DFT results

Crystal & Symmetry & System & Theory & Result \\
\hline
PtGe2 & No. 58 & (010) surface, 9.3 Å thick film & PBEsol & electronic DOS in a window of about ±0.2 eV centered on the Fermi energy 0.591 states/eV per atom \\
Ga4AlN3P2 & R3m & - & r2SCAN & electronic DOS in a window of about ±0.2 eV centered on the Fermi energy 0.037 states/eV per atom \\
WGeSi & No. 107 & (100) surface, 6.6 Å thick film & PBE & electronic DOS in a window of about ±0.2 eV centered on the Fermi energy 0.765 states/eV per atom \\
Co2AgCu & No. 99 & (110) surface, 7.6 Å thick film & PBE & electronic DOS in a window of about ±0.2 eV centered on the Fermi energy 0.709 states/eV per atom; degree of spin polarisation around E_F -52.49 %; maximum atom-resolved spin moment 1.832 μ_B \\
Ru2FeSn & Fm-3m & (110) surface, 8.7 Å film & r2SCAN & electronic DOS in a window of about ±0.2 eV centered on the Fermi energy 0.644 states/eV per atom; degree of spin polarisation around E_F 18.25 %; maximum atom-resolved spin moment 3.266 μ_B \\
Hf2ZrCN2 & No. 164 & - & PBEsol & electronic DOS in a window of about ±0.2 eV centered on the Fermi energy 0.271 states/eV per atom \\
PdNiIn3 & No. 156 & (11-20) surface, 4.4 Å thick film & r2SCAN & electronic DOS in a window of about ±0.2 eV centered on the Fermi energy 0.487 states/eV per atom \\
TiGeSi & Fdd2 & (100) surface, 4.9 Å film & PBE & electronic DOS in a window of about ±0.2 eV centered on the Fermi energy 0.477 states/eV per atom \\